Computed values

RPBE predicts that Zr diffusion along the coincidence interface of Cu(111) with β-Si3N4(0001) (matched at 9:1 surface cells, rotated by 0°, Si3N4 strained by -0.3% and -0.3%) (remark: the same calculation in r2SCAN missed its lab check; an idealized interface; may depend on the cell's width) has an E(Zr_Cu + V_Cu pair) − E(most stable Zr state there) of 0.00 eV.